First-principles data

Cu$_{3}$Ge$_{2}$Nb$_{2}$O$_{12}$ [P1] by r2SCAN+U => bulk elastic modulus 112 GPa
YHfSb [I4/mmm] by r2SCAN => bulk elastic modulus 89 GPa
D019 YAl3 [P63/mmc] by LDA => bulk elastic modulus 80 GPa
CdAlAsTe [Pmn2$_{1}$] by r2SCAN => bulk elastic modulus 54 GPa
Ni$_{18}$Ge$_{7}$Si$_{2}$ [P-6m2] by r2SCAN => bulk elastic modulus 175 GPa
Sc$_{6}$GeC$_{2}$Se$_{3}$ [C2/m] by r2SCAN => bulk elastic modulus 103 GPa
lanthanum oxyiodide [R-3m] by r2SCAN => bulk elastic modulus 22 GPa
KPa$_{3}$O$_{8}$ [R-3m] by r2SCAN+rVV10 => bulk elastic modulus 117 GPa